Computed values

| Compound | Symmetry | Case | experimental value | Method | Remark | Result |
|---|---|---|---|---|---|---|
| Ga2Se2Te | - | 2D slab | - | PBE | - | mean density of states in a window of roughly ±0.2 eV centred on EF 0.290 states/eV per atom |
| GaC | P63/mmc | - | - | rev-vdW-DF2 | - | mean density of states in a window of roughly ±0.2 eV centred on EF 0.382 states/eV per atom |
| VWSe4 | - | 2D slab, using the NbWSe4 cell parameters | - | r2SCAN+rVV10 | - | mean density of states in a window of roughly ±0.2 eV centred on EF 0.512 states/eV per atom |
| rhombohedral InBNSb | R3m | - | - | LDA | - | mean density of states in a window of roughly ±0.2 eV centred on EF 0.128 states/eV per atom; modulus of rigidity (Hill average) 50.18 GPa; VRH Young's modulus 129.1 GPa; c11 185.5 GPa; c12 67.58 GPa; c13 42.14 GPa |
| ScS | Fm-3m | on the lattice of SmS | - | r2SCAN+rVV10 | - | mean density of states in a window of roughly ±0.2 eV centred on EF 0.787 states/eV per atom; average electron speed at the Fermi level 5.299 10⁵ m/s |
| orthorhombic Ga4AsSb3 | Cmmm | - | - | r²SCAN | - | mean density of states in a window of roughly ±0.2 eV centred on EF 0.479 states/eV per atom |
| AuCu3-type YSn3 | Pm-3m | -1.2% uniaxial strain along [111] | - | r²SCAN | doubtful | mean density of states in a window of roughly ±0.2 eV centred on EF 0.465 states/eV per atom |
| hexagonal MoTaS4 | P-6m2 | - | - | LDA | - | mean density of states in a window of roughly ±0.2 eV centred on EF 0.396 states/eV per atom |
| orthorhombic Cu2GaAl3 | Pmmm | - | - | PBEsol | - | mean density of states in a window of roughly ±0.2 eV centred on EF 0.332 states/eV per atom |
| rhombohedral PbSiGe2 | R3m | using the SnSiGe2 cell parameters | - | WC | - | mean density of states in a window of roughly ±0.2 eV centred on EF 0.131 states/eV per atom |
| tetragonal Ge2Si | I4/mmm | - | - | GFN1-xTB (tight binding) | doubtful: it relaxed to a cell whose proportions differ from the given one's by over 8% | mean density of states in a window of roughly ±0.2 eV centred on EF 0.442 states/eV per atom; average electron speed at the Fermi level 9.320 10⁵ m/s; relative total energy (C2/m phase taken as zero) 510.1 meV atom⁻¹ |
| orthorhombic CrGeTe2 | Pnnm | +1.6% biaxial strain parallel to (001), zero out-of-plane strain | - | PBE | - | mean density of states in a window of roughly ±0.2 eV centred on EF 0.258 states/eV per atom; spin polarisation near the Fermi level 98.65 %; maximum site-projected spin moment 3.461 Bohr magnetons; E_strained − E_unstrained 3.821 meV atom⁻¹; mean biaxial stress (tension positive) 1.648 GPa |
| VSnSSe3 | Pm | - | - | PBE+D3(BJ) | - | mean density of states in a window of roughly ±0.2 eV centred on EF 0.511 states/eV per atom; spin polarisation near the Fermi level 52.51 %; maximum site-projected spin moment 0.872 Bohr magnetons |
| Na3As-type Rb3As | P63/mmc | +2% biaxial strain in the (0001) plane, other dimensions held | - | PBE | doubtful | mean density of states in a window of roughly ±0.2 eV centred on EF 0.103 states/eV per atom |
| cubic BaMoO3 | Pm-3m | under an applied pressure of 20 GPa | - | PBE+SOC | - | mean density of states in a window of roughly ±0.2 eV centred on EF 0.341 states/eV per atom |
| hexagonal Sr3Hg3As2P | P-6 | using the Ca3Hg3As2P cell parameters | - | PBEsol+D3(BJ) | - | mean density of states in a window of roughly ±0.2 eV centred on EF 0.374 states/eV per atom |
| tetragonal KTiO3 | P4mm | - | - | r2SCAN+rVV10 | - | mean density of states in a window of roughly ±0.2 eV centred on EF 0.511 states/eV per atom |
| tetragonal CeTi2Ga2Sb | P4mm | under an applied pressure of 0.5 GPa | - | PBE | doubtful | mean density of states in a window of roughly ±0.2 eV centred on EF 1.702 states/eV per atom |
| cubic Sr3In | Fm-3m | - | - | PBE+D3 | - | mean density of states in a window of roughly ±0.2 eV centred on EF 0.777 states/eV per atom; average electron speed at the Fermi level 3.589 10⁵ m/s |
| rhombohedral MoAg | R-3m | using the MoCu cell parameters | - | PW91 | - | mean density of states in a window of roughly ±0.2 eV centred on EF 0.681 states/eV per atom; average electron speed at the Fermi level 6.482 10⁵ m/s |
| orthorhombic ZrTiSi4 | Amm2 | - | - | r²SCAN | - | mean density of states in a window of roughly ±0.2 eV centred on EF 0.208 states/eV per atom |
| TiCoGa5 | P4/mmm | - | - | WC | - | mean density of states in a window of roughly ±0.2 eV centred on EF 0.428 states/eV per atom |
| hexagonal TaWSe4 | P-6m2 | uniaxially strained by +2% along [11-20] | - | PBE+D3(BJ) | - | mean density of states in a window of roughly ±0.2 eV centred on EF 0.433 states/eV per atom; E_strained − E_unstrained 3.835 meV atom⁻¹; uniaxial stress (tension positive) 3.012 GPa |
| CuSO4 | F-43m | - | CuSO4 (Pnma): ordered moment = 0.83 μB (for Cu, 4.2 K) | LDA | - | mean density of states in a window of roughly ±0.2 eV centred on EF 0.958 states/eV per atom; spin polarisation near the Fermi level -94.97 %; maximum site-projected spin moment 0.542 Bohr magnetons |
| monoclinic BiSbTe3 | Cm | under an applied pressure of 1 GPa | - | r²SCAN | doubtful | mean density of states in a window of roughly ±0.2 eV centred on EF 0.037 states/eV per atom |
| B2 CoFe | Pm-3m | +2.4% uniaxial strain along [001] | unstrained CoFe (ordered CsCl type, Pm-3m): ordered moment = 3.05 μB (for Fe, approximate) | LDA | - | mean density of states in a window of roughly ±0.2 eV centred on EF 0.950 states/eV per atom; average electron speed at the Fermi level 3.047 10⁵ m/s; spin polarisation near the Fermi level -65.40 %; maximum site-projected spin moment 2.529 Bohr magnetons; E_strained − E_unstrained 1.863 meV atom⁻¹; uniaxial stress (tension positive) 2.522 GPa |
| trigonal Sn2Si5Ge | P3m1 | +1% [11-20] uniaxial strain, lateral dimensions fixed | - | PBE | - | mean density of states in a window of roughly ±0.2 eV centred on EF 0.058 states/eV per atom |
| CsCl-type ScCu | - | - | - | r²SCAN | - | mean density of states in a window of roughly ±0.2 eV centred on EF 0.630 states/eV per atom; average electron speed at the Fermi level 5.387 10⁵ m/s |
| orthorhombic Ta2SiGe3 | Amm2 | using the W2SiGe3 cell parameters | - | r²SCAN | - | mean density of states in a window of roughly ±0.2 eV centred on EF 0.249 states/eV per atom |
| Mo2ZrTiN4 | Pmm2 | - | - | r²SCAN | - | mean density of states in a window of roughly ±0.2 eV centred on EF 0.489 states/eV per atom |
| monoclinic IrPdNi2Si2Ge2 | Pm | (001) plane strained biaxially by +0.75% | - | LDA | - | mean density of states in a window of roughly ±0.2 eV centred on EF 0.303 states/eV per atom |
| trigonal PbSi3C2Ge2 | P3m1 | - | - | SCAN | - | mean density of states in a window of roughly ±0.2 eV centred on EF 0.162 states/eV per atom |